amorphous In-Zn oxide (In:Zn = 1:3), Zn atom (bonded to 4 O at 1.92 to 2.11 Å), defect-free, quenched sample 5 / r²SCAN (remark: such values missed their lab check; a learned potential made the glass) / quadrupole coupling C_Q of ⁶⁷Zn: 23.9 MHz / field-gradient asymmetry η: 0.66
amorphous Ga-Zn mixed oxide with a molar Ga-to-Zn ratio of 1:5, Zn atom (bonded to 4 O; 2.59 Å from the defect) at interstitial H (charge +1; as a hydroxyl; nearest metals Zn at 2.4 Å, Ga at 2.5 Å, Zn at 2.6 Å, Zn at 2.6 Å and Zn at 2.8 Å) / LAK on r2SCAN geometries (remark: such values missed their lab check; a learned potential made the glass; includes a lasting rearrangement of the glass) / quadrupole coupling C_Q of ⁶⁷Zn: -18.9 MHz
amorphous Ga-Zn oxide (Ga:Zn = 2:1), Zn atom (bonded to 4 O at 1.91 to 2.18 Å), defect-free, quenched sample 6 / HSE06 on r2SCAN geometries (remark: such values missed their lab check; a learned potential made the glass) / quadrupole coupling C_Q of ⁶⁷Zn: 50.6 MHz
a-In–Ga–Zn–O with cation ratio In:Ga:Zn = 1:3:6, Zn atom (bonded to 3 O and 1 H; to 4 O without the defect; 1.58 Å from the defect) at an O vacancy holding one H (charge -1; as H on metal; the missing O was bonded to 4 Zn; nearest metals Zn at 1.6 Å, Zn at 1.8 Å, Zn at 1.8 Å, Zn at 2.3 Å and Zn at 3.1 Å) / r²SCAN (remark: such values missed their lab check; a learned potential made the glass; metals trap two of the electrons, and in HSE06 such forms are almost never as stable as charge +1; the sign means little, as η is near 1) / quadrupole coupling C_Q of ⁶⁷Zn: -9.3 MHz / field-gradient asymmetry η: 1
a-In–Ga–Zn–O with cation ratio In:Ga:Zn = 3:2:1, Zn atom (bonded to 4 O at 1.87 to 2.03 Å), defect-free, quenched sample 5 / r²SCAN (remark: such values missed their lab check; a learned potential made the glass) / quadrupole coupling C_Q of ⁶⁷Zn: 21.9 MHz / field-gradient asymmetry η: 0.76
amorphous In-Ga-Zn oxide (In:Ga:Zn = 4:1:1), Zn atom (bonded to 4 O; 2.31 Å from the defect) at an O vacancy holding two H (charge 0; as two H on metals; the missing O was bonded to 3 In; nearest metals In at 2.1 Å, In at 2.2 Å, In at 2.2 Å, In at 3.0 Å and In at 3.4 Å) / LAK on r2SCAN geometries (remark: such values missed their lab check; a learned potential made the glass) / quadrupole coupling C_Q of ⁶⁷Zn: 23.4 MHz
a-In–Ga–Zn–O with cation ratio In:Ga:Zn = 1:4:1, Zn atom (bonded to 5 O; to 4 O without the defect; 2.61 Å from the defect) at an O vacancy (charge +2; the missing O was bonded to 1 Ga and 2 Zn; nearest metals Ga at 2.2 Å, Zn at 2.4 Å, Zn at 2.6 Å, Ga at 3.2 Å and Ga at 3.5 Å) / r²SCAN (remark: such values missed their lab check; a learned potential made the glass; includes a lasting rearrangement of the glass) / quadrupole coupling C_Q of ⁶⁷Zn: -32.9 MHz / field-gradient asymmetry η: 0.63
amorphous InGaZnO4 (cooled at 3 K/ps), Zn atom (bonded to 4 O; 3.93 Å from the defect) at an O vacancy holding two H (charge 0; as two H on metals; the missing O was bonded to 2 In and 2 Zn; nearest metals In at 2.0 Å, Zn at 2.0 Å, Zn at 2.2 Å, In at 2.7 Å and Ga at 3.3 Å) / LAK on r2SCAN geometries (remark: such values missed their lab check; a learned potential made the glass) / quadrupole coupling C_Q of ⁶⁷Zn: 17.4 MHz
a-In–Ga–Zn–O with cation ratio In:Ga:Zn = 2:1:3, Zn atom (bonded to 4 O; 2.77 Å from the defect) at an O vacancy holding one H (charge +1; as H on metal; the missing O was bonded to 3 In and 1 Zn; nearest metals In at 2.0 Å, In at 2.1 Å, Zn at 2.5 Å, In at 2.6 Å and Zn at 3.2 Å) / r²SCAN (remark: such values missed their lab check; a learned potential made the glass; the sign means little, as η is near 1) / quadrupole coupling C_Q of ⁶⁷Zn: 20.4 MHz / field-gradient asymmetry η: 0.90
amorphous In-Ga-Zn oxide (In:Ga:Zn = 1:1:4), Zn atom (bonded to 4 O; 3.98 Å from the defect) at an O vacancy (charge +2; the missing O was bonded to 4 Zn; nearest metals Zn at 1.9 Å, Zn at 2.0 Å, Zn at 2.2 Å, Zn at 2.5 Å and Zn at 3.4 Å) / r²SCAN (remark: such values missed their lab check; a learned potential made the glass; includes a lasting rearrangement of the glass) / quadrupole coupling C_Q of ⁶⁷Zn: 49.5 MHz / field-gradient asymmetry η: 0.86
amorphous In-Ga-Zn oxide (In:Ga:Zn = 2:3:1), Zn atom (bonded to 5 O at 1.92 to 2.17 Å), defect-free, quenched sample 5 / r²SCAN (remark: such values missed their lab check; a learned potential made the glass) / quadrupole coupling C_Q of ⁶⁷Zn: -10.6 MHz / field-gradient asymmetry η: 0.81
a-In–Ga–Zn–O with cation ratio In:Ga:Zn = 5:1:6, Zn atom (bonded to 4 O; 3.52 Å from the defect) at interstitial H (charge +1; as a hydroxyl; nearest metals Zn at 2.4 Å, Ga at 2.5 Å, In at 2.7 Å, In at 2.7 Å and In at 3.0 Å) / LAK on r2SCAN geometries (remark: such values missed their lab check; a learned potential made the glass; includes a lasting rearrangement of the glass) / quadrupole coupling C_Q of ⁶⁷Zn: 17.9 MHz
amorphous In-Zn mixed oxide with a molar In-to-Zn ratio of 2:1, Zn atom (neighbours O at 1.92, 1.93 and 1.94 Å; nearest metal In at 2.83 Å; 2.1 Å from the defect) at an O vacancy (charge +2; the missing O was bonded to 2 In and 2 Zn; nearest metals Zn at 2.1 Å, In at 2.4 Å, Zn at 2.5 Å, In at 2.7 Å and In at 3.2 Å) / LAK on r2SCAN geometries (remark: such values missed their lab check; a learned potential made the glass) / quadrupole coupling C_Q of ⁶⁷Zn: 47.4 MHz / field-gradient asymmetry η: 0.23
amorphous Ga-Zn mixed oxide with a molar Ga-to-Zn ratio of 5:1, Zn atom (bonded to 4 O; 3.16 Å from the defect) at interstitial H (charge -1; as a hydroxyl; nearest metals Ga at 2.3 Å, Zn at 2.4 Å, Ga at 2.6 Å, Ga at 3.1 Å and Zn at 3.2 Å) / HSE06 on r2SCAN geometries (remark: such values missed their lab check; a learned potential made the glass; metals trap two of the electrons) / quadrupole coupling C_Q of ⁶⁷Zn: 21.4 MHz
a-In–Ga–Zn–O with cation ratio In:Ga:Zn = 3:1:2, Zn atom (bonded to 4 O; 2.50 Å from the defect) at an O vacancy holding two H (charge +2; as one H on metal and a hydroxyl; the missing O was bonded to 1 In and 2 Zn; nearest metals Zn at 1.9 Å, Zn at 2.0 Å, In at 2.1 Å, In at 3.3 Å and Ga at 3.4 Å) / LAK on r2SCAN geometries (remark: such values missed their lab check; a learned potential made the glass) / quadrupole coupling C_Q of ⁶⁷Zn: 18.8 MHz
amorphous In-Zn mixed oxide with a molar In-to-Zn ratio of 1:2, Zn atom (bonded to 4 O; 3.61 Å from the defect) at an O vacancy holding two H (charge +2; as one H on metal and a hydroxyl; the missing O was bonded to 1 In and 3 Zn; nearest metals Zn at 1.9 Å, Zn at 2.0 Å, In at 2.2 Å, Zn at 2.2 Å and Zn at 2.8 Å) / r²SCAN (remark: such values missed their lab check; a learned potential made the glass) / quadrupole coupling C_Q of ⁶⁷Zn: 36.1 MHz / field-gradient asymmetry η: 0.28
amorphous In-Zn mixed oxide with a molar In-to-Zn ratio of 5:1, Zn atom (bonded to 4 O; 2.91 Å from the defect) at interstitial H (charge +1; as a hydroxyl; nearest metals In at 2.5 Å, In at 2.6 Å, In at 2.7 Å, In at 2.8 Å and Zn at 2.9 Å) / LAK on r2SCAN geometries (remark: such values missed their lab check; a learned potential made the glass) / quadrupole coupling C_Q of ⁶⁷Zn: -23.2 MHz
amorphous Ga-Zn mixed oxide with a molar Ga-to-Zn ratio of 1:1, Zn atom (bonded to 4 O; to 5 O without the defect; 2.39 Å from the defect) at an O vacancy holding one H (charge -1; as H on metal; the missing O was bonded to 2 Ga and 2 Zn; nearest metals Ga at 1.1 Å, Ga at 1.7 Å, Zn at 2.3 Å, Zn at 2.4 Å and Zn at 3.5 Å) / LAK on r2SCAN geometries (remark: such values missed their lab check; a learned potential made the glass; metals trap two of the electrons) / quadrupole coupling C_Q of ⁶⁷Zn: 14.5 MHz
amorphous In-Zn mixed oxide with a molar In-to-Zn ratio of 1:5, Zn atom (bonded to 4 O; 3.78 Å from the defect) at an O vacancy (charge +2; the missing O was bonded to 1 In and 3 Zn; nearest metals Zn at 2.0 Å, Zn at 2.2 Å, Zn at 2.5 Å, In at 2.6 Å and In at 3.3 Å) / HSE06 on r2SCAN geometries (remark: such values missed their lab check; a learned potential made the glass; the sign means little, as η is near 1) / quadrupole coupling C_Q of ⁶⁷Zn: -20.3 MHz
a-In–Ga–Zn–O with cation ratio In:Ga:Zn = 4:2:3, Zn atom (bonded to 3 O and 1 H; to 5 O without the defect; 1.82 Å from the defect) at an O vacancy with one H 2.2 Å away (charge -1; as H on metal; the missing O was bonded to 1 In, 1 Ga and 2 Zn; the metals nearest to the vacant site are Zn at 1.4 Å, Ga at 1.5 Å, Zn at 2.0 Å, In at 2.4 Å and Zn at 3.4 Å) / LAK on r2SCAN geometries (remark: such values missed their lab check; a learned potential made the glass; it may ionize in a larger cell; metals trap two of the electrons, and in HSE06 such forms are almost never as stable as charge +1; the sign means little, as η is near 1) / quadrupole coupling C_Q of ⁶⁷Zn: 15.2 MHz
amorphous Ga-Zn mixed oxide with a molar Ga-to-Zn ratio of 1:2, Zn atom (bonded to 4 O; 3.28 Å from the defect) at an O vacancy holding one H (charge +1; as H on metal; the missing O was bonded to 1 Ga and 2 Zn; nearest metals Ga at 1.7 Å, Zn at 1.9 Å, Zn at 3.3 Å, Zn at 3.3 Å and Ga at 3.3 Å) / r²SCAN (remark: such values missed their lab check; a learned potential made the glass) / quadrupole coupling C_Q of ⁶⁷Zn: 17.5 MHz / field-gradient asymmetry η: 0.75
a-In–Ga–Zn–O with cation ratio In:Ga:Zn = 1:2:1, Zn atom (bonded to 4 O; 3.63 Å from the defect) at interstitial H (charge -1; as H on metal; nearest metals In at 1.7 Å, Ga at 2.5 Å, Ga at 3.1 Å, Ga at 3.1 Å and In at 3.2 Å) / LAK on r2SCAN geometries (remark: such values missed their lab check; a learned potential made the glass; usually not the lowest form at this charge) / quadrupole coupling C_Q of ⁶⁷Zn: -25.7 MHz
a-In–Ga–Zn–O with cation ratio In:Ga:Zn = 1:1:2, Zn atom (bonded to 4 O; 3.62 Å from the defect) at an O vacancy (charge +2; the missing O was bonded to 2 Ga and 1 Zn; nearest metals Zn at 2.6 Å, Ga at 2.9 Å, Ga at 3.0 Å, Zn at 3.1 Å and Zn at 3.2 Å) / LAK on r2SCAN geometries (remark: such values missed their lab check; a learned potential made the glass; includes a lasting rearrangement of the glass) / quadrupole coupling C_Q of ⁶⁷Zn: -8.8 MHz
a-In–Ga–Zn–O with cation ratio In:Ga:Zn = 2:1:1, Zn atom (neighbours O at 1.90, 1.97 and 2.02 Å; H at 1.64 Å; nearest metal Zn at 2.72 Å; 1.64 Å from the defect) at an O vacancy with one H 2.3 Å away (charge -1; as H on metal; the missing O was bonded to 1 In, 1 Ga and 1 Zn; the metals nearest to the vacant site are Ga at 1.6 Å, In at 1.8 Å, Zn at 2.6 Å, Zn at 2.9 Å and Ga at 3.4 Å) / HSE06 on r2SCAN geometries (remark: such values missed their lab check; a learned potential made the glass; metals trap two of the electrons, and in HSE06 such forms are almost never as stable as charge +1; the sign means little, as η is near 1) / quadrupole coupling C_Q of ⁶⁷Zn: -20.0 MHz / field-gradient asymmetry η: 0.88
a-In–Ga–Zn–O with cation ratio In:Ga:Zn = 1:3:2, Zn atom (bonded to 5 O at 1.94 to 2.35 Å), defect-free, quenched sample 6 / HSE06 on r2SCAN geometries (remark: such values missed their lab check; a learned potential made the glass) / quadrupole coupling C_Q of ⁶⁷Zn: -9.3 MHz